crystal; theory; remark; adatom hop rate per path along the easy diffusion direction at 25 °C [s⁻¹]; adatom hop rate per path along the easy diffusion direction at 100 °C [s⁻¹]; adatom hop rate per path along the easy diffusion direction at 250 °C [s⁻¹]; adatom hop rate per path along the easy diffusion direction at 400 °C [s⁻¹]
individual iridium atom adsorbed on the (100) surface of copper under an equibiaxial compressive strain of 1.5%; transition-state theory on PBEsol with r2SCAN+rVV10's prefactor; not checked against measurements; 1.7e-07; 0.0013; 32; 8900